PdCuTe$_4$ (palladium copper telluride) (P2/m), phosphorus replacing tellurium (next to 1 Cu and 2 Pd), sublattice concentration 1/32 by HSE -> substitution energy 0.58 eV
BaLaNiRuO6 (I-4) by PET-OMat-S (machine-learned potential) -> volume 12.9 Å³/atom
Sb$_4$SeTe$_5$ (Imm2) by r²SCAN -> lattice constant a 4.331 Å, lattice constant b 6.280 Å, lattice constant c 22.80 Å, density 6.450 g/cm³, mean distance to the nearest neighbour 3.014 Å, mean distance from Sb to its 6 nearest neighbours 3.119 Å
Sc$_2$PtSn intermetallic (P2$_1$/m), neutral vacancy on the scandium sublattice (next to 4 Pt, 5 Sc and 3 Sn), 32-atom simulation cell, with respect to the elemental phases by MACE-MPA-0 (machine-learned potential) -> formation energy 2.35 eV
FeRuCo$_8$Cu$_6$ intermetallic (Fmmm) by GGA-PBEsol -> magnetic moment 1.04 μB/atom
Au$_3$Ge$_2$ (gold germanide) (P$\bar{1}$), (100)-oriented surface, 9.8 Å thick film by HSE -> calculated band gap 0.00 eV
Sc5SnBi4 (I4/m), Ag substituting for Bi, 1 in 12 by r2SCAN+SOC (remark: doubtful: it includes the strain energy of another functional's geometry) -> substitution energy 1.96 eV
FeAl$_5$ intermetallic (I4/mcm), neutral vacancy on the iron sublattice, 24-atom cell, Al-rich growth conditions by WC (remark: doubtful: it includes the strain energy of another functional's geometry) -> formation energy 0.87 eV
La2Cu2O5 (Pbam), Y substituting for La, 1 in 8 by MACE-MPA-0 (machine-learned potential) -> substitution energy 0.11 eV
Mo$_3$S$_3$Se$_2$Te (P3m1), neutral vacancy on the molybdenum sublattice (next to 6 S), calculated in a cell of 36 atoms by r²SCAN (remark: doubtful: the moment doesn't fit the electron count, so bands are partly filled on this k-mesh) -> net spin moment of the cell 2.982 μB, largest spin moment on one atom 0.272 μB
Cs2PoCl2Br4 (I4/mmm), Bi substituting for Po, 1 in 4 by GGA-PBEsol (remark: doubtful: the moment doesn't fit the electron count, so bands are partly filled on this k-mesh) -> net spin moment of the cell 0.508 μB, largest spin moment on one atom 0.062 μB
GaGeSe (R$\bar{3}$m), isolated sheet, 1L by HISS -> ionization potential 5.60 eV
YScN$_2$ (yttrium scandium nitride) (I4$_1$/amd) by HSEsol -> calculated smallest direct gap 0.927 eV
WTi$_2$VO$_8$ (tungsten titanium vanadium oxide) (Cmmm), neutral tungsten-on-titanium antisite defect, calculated in a cell of 24 atoms by HISS (remark: not the ground state) -> net spin moment of the cell 6 μB, largest spin moment on one atom 2.159 μB
La$_6$Ag$_5$Al intermetallic (Cmmm), (100)-oriented surface, 7.9 Å thick film by BLYP -> calculated band gap 0.00 eV
HfWO$_4$ (hafnium tungsten oxide) (P4/nmm), (100)-oriented surface, 7.1 Å thick film by r2SCAN+rVV10 (remark: doubtful: the cells may differ in a second way, such as a distortion that only some of them made, so their differences needn't come from the stated change) -> work function 3.57 eV
WPt$_6$Ni intermetallic (P4/mmm) by HISS -> density of states within about 0.4 eV of the Fermi level 0.400 states/eV per atom, spin polarisation near the Fermi level -11.78 %, largest spin moment on one atom 0.993 μB
Cd$_3$Mg$_3$Se$_4$Te$_2$ (P1), neutral vacancy on the tellurium sublattice (next to 2 Cd and 2 Mg), calculated in a cell of 24 atoms by HSE -> calculated widest gap near the Fermi level 1.670 eV, calculated gap between filled and empty levels 1.670 eV
Fe$_3$Al$_5$ intermetallic (P4/mmm), (110)-oriented surface, 10.4 Å thick film by r²SCAN (remark: doubtful) -> magnetic moment 0.35 μB/atom
RuRh$_4$Pt$_4$ intermetallic (I4/mmm) by GGA-PBEsol -> volume 14.2 Å³/atom
MgZnBi intermetallic (C2/m), isolated sheet, 3-layer by r2SCAN+D3(BJ) -> work function 4.02 eV
V4ZnGeC2 (P-6m2), (11-20) surface, 7.3 Å film by r2SCAN+rVV10 -> density of states within about 0.2 eV of the Fermi level 0.760 states/eV per atom
Ru$_5$Rh$_3$Pt$_2$ intermetallic (P3m1), copper replacing rhodium (site 3 of 3), Cu doping level: 16.7% by r²SCAN -> density of states within about 0.4 eV of the Fermi level 1.098 states/eV per atom
Au$_8$AgIn$_2$ intermetallic (Immm), neutral vacancy on the gold sublattice (12-fold site), 33-atom simulation cell, with respect to the elemental phases by PET-MAD-S 1.6 (machine-learned potential) -> formation energy 0.34 eV
B1 BaO, hydrogen replacing oxygen, sublattice concentration 1/16 by HSE (remark: doubtful) -> net spin moment of the cell 0.250 μB, largest spin moment on one atom 0.003 μB
Ti2MnIr2CuGa2 (P-4m2), neutral Ir-on-Cu antisite, 32-atom cell, from the pure elements by SCAN+rVV10 (remark: doubtful: it includes the strain energy of another functional's geometry) -> formation energy -0.81 eV
TiPt2Cu (I4/mmm) by GGA-PBEsol -> density of states within about 0.2 eV of the Fermi level 0.430 states/eV per atom, mean Fermi velocity 5.002 10⁵ m/s
Ca2Au3Zn6 (P31m), neutral Ca vacancy, 33-atom cell by GGA-PBEsol -> density of states within about 0.4 eV of the Fermi level 0.409 states/eV per atom
Sc$_4$In$_2$O (scandium indium oxide) (I4/mmm), (001)-oriented surface, 22.6 Å thick film by r²SCAN -> work function 3.58 eV
Ga$_2$O$_7$Si$_2$ (C2/m), lead replacing gallium, sublattice concentration 1/8 by r²SCAN -> lattice constant a 6.391 Å, lattice constant b 8.163 Å, lattice constant c 4.647 Å, mean distance from the doped site to its 6 nearest neighbours 2.396 Å, change in volume per atom 2.659 %
Be$_2$Ru intermetallic (P6$_3$/mmc) by r²SCAN -> density of states within about 0.4 eV of the Fermi level 0.604 states/eV per atom
BiNbO4 (C2/c), Mo substituting for Nb, 1 in 4 by rMS-RPBEl -> calculated widest gap near the Fermi level 1.364 eV, calculated gap between filled and empty levels 0.625 eV [lab value: undoped BiNbO4 (phase not stated): band gap 3.5 eV]